At the r2SCAN level, B at the symmetric Σ3 (111)[1-10] tilt GB in body-centered cubic Mo (interstitial solute, N/A = 1.45 nm⁻²) shows a shortest B-Mo contact of 2.13 Å, a Bader partial charge on the B solute of -0.87 e and a change in grain boundary normal expansion with respect to the clean boundary of 0.12 Å.
According to r2SCAN, interstitial B at the (112)[1-10] symmetric tilt grain boundary in C11b MoSi2 (1.22 solute atoms per nm²) has a shortest B-Mo contact of 2.17 Å, a shortest B-Si contact of 2.23 Å and a change in grain boundary normal expansion with respect to the clean boundary of 0.03 Å.